* CoPtSi4 [R-3m], neutral Pt interstitial, 24-atom cell, from the pure elements: DFT-PBEsol defect formation energy 2.14 eV
* FeSi-type PtAl (001), 7.4 Å thick film: PET-OMAD-S (machine-learned potential) specific surface energy 1.55 J m⁻²
* orthorhombic GaAl5As6 [Pmm2, orthorhombic], tin substitutional on arsenic (site 2 of 4), 1-in-12 replacement: MS2 (remark: doubtful: it includes the strain energy of another functional's geometry) substitution energy E_sub 2.19 eV
* MoN [P63/mmc], O substituting for N, 25% O: DFT-PBE electronic DOS in a window of about ±0.4 eV centered on the Fermi energy 0.593 states/eV per atom
* trigonal ordered Ga0.5Al0.5As (11-20) [P3m1, trigonal], 6.0 Å thick film: DFT-PBEsol E_vac − E_CBM 4.59 eV
* InGa5Al2Se8 [P3m1], Cl substituting for Se (site 2 of 8), 12.5% Cl: DFT-PBE theoretical E_gap (HOMO-LUMO) 0.000 eV
* tetragonal Ti2CN (110) [P4/mmm, tetragonal], 6.4 Å thick film: PW91 specific surface energy 1.52 J m⁻²
* B1 silver chloride (110), 15.4 Å thick film: DFT-PBEsol E_vac − E_CBM 4.70 eV [observed: AgCl (Fm-3m): electron affinity = 3 eV]